Simulation summary

cubic V7Ge [Pm-3] | PBEsol | average DOS within approximately ±0.2 eV of the Fermi level 0.925 states/eV per atom | VRH shear modulus G 88.89 GPa | Hill-averaged Young's modulus 231.9 GPa | elastic constant C11 312.9 GPa | elastic constant C12 140.0 GPa | elastic constant C44 90.57 GPa
monoclinic Ba2CaTaS6 [C2/m] | r2SCAN | average DOS within approximately ±0.2 eV of the Fermi level 0.830 states/eV per atom
V2Cu3Ir3 [P-6m2] | r2SCAN+SOC | average DOS within approximately ±0.2 eV of the Fermi level 0.605 states/eV per atom
trigonal CdSn2Se2Te [P3m1] | PBEsol | average DOS within approximately ±0.2 eV of the Fermi level 0.059 states/eV per atom
rhombohedral VGaO3 [R-3], on the lattice of VAlO3 | PBEsol | average DOS within approximately ±0.2 eV of the Fermi level 0.531 states/eV per atom | spin polarization around the Fermi energy 97.67 % | maximum local spin moment 1.512 Bohr magnetons
monoclinic AgIn2Ga [Cm] | HSE06 (remark: doubtful) | average DOS within approximately ±0.2 eV of the Fermi level 0.284 states/eV per atom | avg. Fermi velocity v_F 11.38 10⁵ m/s
tetragonal NbMoRhAl [P4mm] | LAK | average DOS within approximately ±0.2 eV of the Fermi level 0.844 states/eV per atom | avg. Fermi velocity v_F 2.962 10⁵ m/s
hexagonal YCo3B2 [P6/mmm] | LDA | average DOS within approximately ±0.2 eV of the Fermi level 0.523 states/eV per atom
BaIrNiAu [R3m] | HSE06 | average DOS within approximately ±0.2 eV of the Fermi level 0.289 states/eV per atom | avg. Fermi velocity v_F 5.712 10⁵ m/s
cubic TiOsIrIn [F-43m] | mBEEF | average DOS within approximately ±0.2 eV of the Fermi level 0.222 states/eV per atom | avg. Fermi velocity v_F 1.754 10⁵ m/s
Hf2TaN2 [R3m] | TPSS | average DOS within approximately ±0.2 eV of the Fermi level 0.430 states/eV per atom
NiAlAs [F-43m] | SCAN | average DOS within approximately ±0.2 eV of the Fermi level 0.219 states/eV per atom | avg. Fermi velocity v_F 6.103 10⁵ m/s
CsCl-type cobalt aluminide, +1.5% shear strain between [001] and [110] | MS-B86bl | average DOS within approximately ±0.2 eV of the Fermi level 0.415 states/eV per atom | avg. Fermi velocity v_F 2.899 10⁵ m/s | E_strain 1.288 meV/atom | shear stress 2.383 GPa
RhPd5 [P4/mmm], -2% biaxial strain in the (100) plane | r2SCAN | average DOS within approximately ±0.2 eV of the Fermi level 1.835 states/eV per atom | E_strain 9.815 meV/atom | half-trace of the in-plane stress tensor (compression negative) -5.260 GPa
tetragonal MgZrZn [P4/nmm] | BLYP | average DOS within approximately ±0.2 eV of the Fermi level 0.607 states/eV per atom
Sc4SnC2Se [P-6m2] | optPBE-vdW | average DOS within approximately ±0.2 eV of the Fermi level 0.249 states/eV per atom